DFT-r2SCAN run on NiPt₂Co₃Si₃ in P3m1, No. 156, (112̄0) slab, 7.6 Å thick film (remark: doubtful) finished: work function = 4.77 eV